Simulation summary

When N_P-V_Ga in zincblende gallium monophosphide (space group F-43m) (charge -1, spin 1, about C3v symmetry, nucleus: P with 4 Ga at 2.36 to 2.37 Å, 3.92 Å from the atom with the most spin, mean of 3 alike) is calculated with DD-PBE0 on HSE06 geometries (remark: the isotropic part lacks core polarization), the isotropic hfcc a(³¹P) is 10.0 MHz and the b(³¹P) (A∥ = a + 2b) is 6.59 MHz.